First-principles data

cobalt disilicide [Fm-3m, no. 225], platinum replacing cobalt
functional: RPBE + defect scattering theory
remark: not checked against measurements
dilute-limit defect resistivity per at.%: 2.43 μΩ cm per at.%

amorphous indium gallium oxide with an atomic In:Ga ratio of 2:1, In atom (bonded to 5 O at 2.11 to 2.24 Å), undefected host, quenched structure no. 2
functional: r²SCAN
remark: such values missed their lab check, which had only other elements; a learned potential made the glass; the sign means little, as η is near 1
¹¹⁵In NQCC (C_Q): -186 MHz
quadrupolar asymmetry parameter η_Q: 0.97

a-InGaZnO (In:Ga:Zn = 1:4:1), O atom (bonded to 2 Ga and 1 Zn; 2.96 Å from the defect) at an O vacancy holding two H (charge +2; as one H on metal and a hydroxyl; the missing O was bonded to 1 In and 2 Ga; nearest metals Ga at 1.6 Å, Ga at 2.0 Å, In at 2.6 Å, Ga at 3.2 Å and Ga at 3.3 Å)
functional: LAK on r2SCAN geometries
remark: such values missed their lab check; a learned potential made the glass
¹⁷O NMR quadrupolar coupling parameter C_Q: -4.40 MHz

layered hexagonal (held flat) AlN with La on 8.33% of the cation sites, clamped to the wurtzite phase's (0001) plane at +2% biaxial strain, one quasi-random Al44La4N48 cell
functional: HSE06 on r2SCAN+rVV10 geometries
remark: not checked against measurements
top of the valence band relative to that in the wurtzite film after aligning at the anion sites: 0.82 eV
conduction band offset (this phase's CBM minus the wurtzite film's, aligned on the anions): 0.21 eV

tantalum metal [Im-3m, no. 229], F trapped at a vacancy, vacancy creation plus F insertion from a F2 gas reservoir, F–Ta coordination number 5
functional: RPBE on rescaled r2SCAN geometries
remark: not checked against measurements
solution energy without ZPE correction: -0.08 eV
ZPE-corrected solution energy (ZPE from r2SCAN): -0.06 eV

P at the coincidence interface of Rh(111) with N-terminated TiN(111), one solute atom per 1.00 nm², matched at 16:13 surface cells, rotated by 13.9°, TiN strained by -0.4% and -0.4%
functional: r²SCAN
remark: not checked against measurements; an idealized interface, with no sites tried inside the TiN; the host has moments that may be an artifact
free-surface segregation energy, solute on the TiN fracture surface, referenced to a substitutional site in bulk rhodium (negative if bound): -1.32 eV

a regular Hf-O bond near the interface of amorphous HfO2 on amorphous SiO2, 2.1 Å into the amorphous HfO2 from interface 1, total charge 0, reaction: among the atoms of Hf-O + NH3, a step that breaks Hf-O, Hf-O, Hf-O, Hf-O, Hf-O, Hf-O, Hf-O and N-H and forms Hf-O, Hf-N, Hf-O and O-H
functional: HSE
remark: one path at one site in one model; a more direct path may be much lower; an end point may not be fully relaxed; more than one step, with one saddle converged; not checked against measurements
forward energy barrier: 2.54 eV
reverse activation energy: 0.06 eV

(100) facet of HfN, Hf/N-terminated, with adsorbed CH3, cell cross-section 1.03 nm^2
functional: optB88-vdW//rev-vdW-DF2
remark: not checked against measurements; the surface itself rearranges; at best metastable in rev-vdW-DF2; a forced packing, past saturation; the program warned about an electronic state
average chemisorption or physisorption energy per adsorbate at 13.6 per nm², negative if bound: -1.03 eV

Pca2_1 Hf0.5Zr0.5O2 (001) slab in vacuum (6 cation layers), c-axis polarization, Hf and Zr occupying alternate planes, 1×2 lateral cell, adsorbed OH⁻ on the positive face and H⁺ on the negative face, each at a coverage of 1 per 53 Å²
functional: PBEsol on r2SCAN+rVV10 geometries
remark: not checked against measurements
parent bulk phase energy with the monoclinic (P21/c) bulk set to zero: 55.8 meV per cation

wurtzite aluminum nitride, yttrium replacing aluminum paired with an aluminum vacancy defect, spin state with total moment 2 μB for defect charge +1 and 3 μB for defect charge 0, metastable form of the defect at charge +1
functional: HSE
remark: the same atoms are lower as another defect; may be a broken-symmetry spin state; the spin is unsure; such values missed their lab check
reorganization energy in charge state +1, from the optimized geometry of charge state 0: 0.75 eV
Huang–Rhys factor on the q = +1 potential energy surface, starting from the q = 0 structure: 17
effective phonon energy ħΩ in charge state +1, along the +1/0 configuration coordinate: 36 meV
reorganization energy in charge state 0, from the optimized geometry of charge state +1: 0.54 eV
Huang–Rhys factor on the q = 0 potential energy surface, starting from the q = +1 structure: 12
effective phonon energy ħΩ in charge state 0, along the +1/0 configuration coordinate: 33 meV

Ce-doped o-HfO2 (Pca2₁) at 6.25% of the cation sites, with the dopants layered in successive adjacent cation planes perpendicular to b, no applied stress or strain, modeled with a Hf30Ce2O64 cell
functional: GGA-PBEsol
mean static relative permittivity at constant strain: 23.6
static dielectric tensor component ε_11 at fixed strain, with 1 along the long axis a: 21.0
static dielectric tensor component ε_22 at constant strain: 25.8
static dielectric constant along the polar c axis at fixed strain: 24.1

reaction OsOCl(g) + e⁻ → OsCl⁻(g) + O(g)
functional: ωB97M-V//ωB97X-D3(BJ)
remark: not checked against measurements
0 K thermochemical limit for the reaction: 4.12 eV

appearance of F⁺ from gaseous PtF5 under electron impact (co-products: PtF4 + 2 e⁻)
functional: ωB97M-V//ωB97X-D3(BJ)
remark: not checked against measurements
0 K thermochemical limit for the reaction: 18.70 eV

an isolated pair of neutral Be and Re atoms, lowest electronic state found, relative to the separate atoms
functional: scalar-relativistic MP2
remark: not checked against measurements; lacks spin-orbit coupling, which matters here
interatomic potential at 0.7 Å: 158.6 eV
interatomic potential at 0.8 Å: 95.54 eV
interatomic potential at 0.9 Å: 58.29 eV
interatomic potential at 1 Å: 36.38 eV
interatomic potential at 1.1 Å: 23.16 eV
interatomic potential at 1.2 Å: 14.78 eV

AlMe2Cl adsorbed on hydroxylated bixbyite In2O3(111), with 3.4 bridging OH per nm², intact molecule, surface coverage 0.56 nm^-2
functional: HSE06-D3//r2SCAN+rVV10
remark: not checked against measurements; counts from the monomer, though the vapour can be largely dimers; at best metastable, as a reacted form is lower in r2SCAN+rVV10
energy of adsorption, negative when adsorption is favorable: -2.82 eV

the gas-phase dissociation Zr(NH2)4 → Zr(NH2)3 + NH2
functional: CCSD(T)//ωB97X-D3(BJ)
remark: not checked against measurements
bond dissociation energy D_0: 4.25 eV